According to DFT-r2SCAN, the C_{Si}-Cᵢ complex in Si (charge 0, D2d symmetry, local vibrational mode: the 3rd highest of 3) (remark: the ground state's spin is unsure) has a harmonic wavenumber of 550 cm-1, a harmonic wavenumber (64-site cell, one k-point) of 550 cm-1 and a harmonic wavenumber (¹³C in place of ¹²C at both of the defect's C) of 540 cm-1.
According to rev-vdW-DF2, the band of the rock of CH3 bonded to Si (the lower in wavenumber of 2 such; 2 modes per cell) on amorphous SiO2 with 4.1 Si-CH3 per nm² (cell covering 1.5 square nanometres) (remark: such values missed their lab check in r2SCAN+rVV10; one small patch, and a learned potential made the glass) has a harmonic wavenumber (intensity-weighted mean) of 715 cm-1.